Calculations on CuYBaS3 [Cmcm] with DFT-r2SCAN yield a vibrational Helmholtz energy A_vib at 50 K of 32 meV per atom, a vibrational Helmholtz energy A_vib at 100 K of 28 meV per atom, a vibrational Helmholtz energy A_vib at 200 K of 8 meV per atom, a vibrational Helmholtz energy A_vib at 298 K of -22 meV per atom, a vibrational Helmholtz energy A_vib at 600 K of -156 meV per atom and a vibrational Helmholtz energy A_vib at 1000 K of -393 meV per atom.